| formula | space group | system | theory | remark | calculated energy gap [eV] |
|---|---|---|---|---|---|
| triclinic ScSeS(100) | P1̄ | 14.9 Å film | r2SCAN | - | 1.0 |
| monoclinic ordered Ta₀.₅Nb₂.₅Te₄ | Pm | - | PBEsol+DMFT | - | 0.0 |
| tetragonal ordered ZnS₀.₂Se₀.₄Te₀.₄ | I4̄m2 | - | HSE06 | - | 2.0 |
| trigonal NiCuSb₂ (nickel copper antimonide) | P3̄m1 | (101̄0) face, 14.0 Å film | PBEsol | - | 0.0 |
| CaTaIr | P4/nmm | (100) surface, 4.5 Å film | BEEF-vdW | - | 0.0 |
| Cu8Sn | I4/mmm | (001) surface, 7.4 Å film | EV93 | - | 0.0 |
| orthorhombic ordered LaAl₂Sn₁.₅Si₀.₅ | Amm2 | - | HSE06 | - | 0.0 |
| BeZn2Se3 | P3m1 | - | GLLB-SC | - | 3.0 |
| trigonal HgZn₂S₃ (mercury zinc sulfide) | P3m1 | (112̄0) face, 9.7 Å film | HSE06 | - | 2.5 |
| monoclinic AlAgSe₂O₈ | C2/m | - | HSE06 | doubtful: two programs disagree under PBEsol | 3.9 |
| WTi3Mo2C6 | C2/m | (100) surface, 13.7 Å film | HSE06 | - | 0.0 |
| Ga2PBi | I-42d | - | HISS | - | 0.8 |
| triclinic PdSe₆I₂ | P1̄ | - | HSE06+D3 | - | 1.6 |
| tetragonal Co₃CuAl₄ intermetallic | P4/mmm | (110) face, 6.0 Å film | r2SCAN+rVV10 | - | 0.0 |
| hexagonal Ti₃Ir₂In₃ intermetallic | P6̄2m | (101̄0) face, 6.3 Å film | BEEF-vdW | - | 0.0 |
| orthorhombic SrInP (strontium indium phosphide) | Pnma | (100) face, 14.8 Å film | PBEsol | - | 0.0 |